CuFe2O4 (Pnma) by r²SCAN+U => volume per atom 10.4 Å3/atom
YMnC(100) surface (P42/nnm) by r²SCAN => work function φ 3.57 eV
NdMo2O7 (Cmcm), (100) surface by r²SCAN => work function φ 6.40 eV
TiRuO4 (P21/c) by r²SCAN => largest local moment 0.50 Bohr magnetons, saturation magnetic polarisation Js 0.00 T, ferromagnetic stabilization energy relative to the lowest competing magnetic order -23 meV per magnetic atom